Simulation summary

CdMnTe₂ (P-3m1) was studied in DFT (PBE) (remark: not the ground state), where its lowest optical-branch frequency at the BZ center (negative for an imaginary mode) equals 57.81 cm^-1.
Within MACE-MPA-0 (machine-learned potential), KFeCl4 (P21/c) is found to have a formation energy from the elements of -1.37 eV per atom.